{"compound": "MgFe2O4", "space_group": "I41/amd", "system": "-2.4% uniaxial strain along [100]", "method": "DFT-PBEsol", "magnetic moment [μB per atom]": 0.0, "observed": "unstrained MgFe2O4 (spinel, Fd-3m): saturation moment per atom 0.157 μB (extrapolated to 0 K)"}
{"compound": "Co2Cu3", "space_group": "R-3m", "method": "DFT (LDA)", "electronic DOS in a window of about ±0.2 eV centered on the Fermi energy [states/eV per atom]": 0.961, "degree of spin polarisation around E_F [%]": -58.21, "maximum atom-resolved spin moment [μB]": 1.420}
{"compound": "AuInSn3", "space_group": "Cc", "system": "-1.5% uniaxial strain parallel to [001]", "method": "DFT-r2SCAN", "atomic volume [Å³/atom]": 25}
{"compound": "Pb2FeNbO6", "space_group": "Fm-3m", "system": "spins ferromagnetic", "method": "DFT-PBEsol", "unit cell dimension a [Å]": 7.791, "mass per unit volume [g/cm3]": 9.259, "average nearest-neighbor distance [Å]": 2.085, "observed": "PbNb0.5Fe0.5O3 (alloy, rhombohedral perovskite, R3m): density 8.47 g/cm³ (ceramic, 298 K, X-ray density, X-ray diffraction)"}
{"compound": "MnFe7", "space_group": "P2/m", "system": "+3% biaxial strain in the (001) plane", "method": "DFT-PBE", "remark": "doubtful", "E_strain [meV atom⁻¹]": 19.79}
{"compound": "TiWNi3Al3", "space_group": "R3m", "method": "SevenNet-l3i5 (machine-learned potential)", "formation energy per atom [eV atom⁻¹]": -0.4}
{"compound": "MgCd3S2Se2", "space_group": "Amm2", "system": "ε_biax = -1.2% in the (010) plane", "method": "DFT-PBEsol", "conduction-band effective mass [mₑ]": 0.12}
{"compound": "MgZn7S8", "space_group": "P3m1", "method": "DFT-PBE", "computed band gap [eV]": 2.2}
{"compound": "TaNbSSe3", "space_group": "P3m1", "system": "+3% biaxial strain in (0001), no Poisson relaxation", "method": "PBE+D3(BJ)", "E_strain [meV atom⁻¹]": 23.06, "average in-plane stress (σ_xx + σ_yy)/2 (tensile > 0) [GPa]": 5.987}
{"compound": "ScGaAl2N4", "space_group": "Pm", "method": "DFT-HSE06", "computed direct band gap [eV]": 4.504}
{"compound": "Li2TaNbO6", "space_group": "P4/m", "method": "DFT-PBE", "remark": "without LO-TO splitting", "highest Γ-point phonon frequency [cm^-1]": 857}
{"compound": "Mg2VO4", "space_group": "Fd-3m", "system": "antiferromagnetic order between adjacent (001) planes", "method": "DFT (LDA)", "remark": "doubtful: the average over energy may be far from the value at the Fermi level itself, and can even change the other way", "electronic DOS in a window of about ±0.4 eV centered on the Fermi energy [states/eV per atom]": 0.390}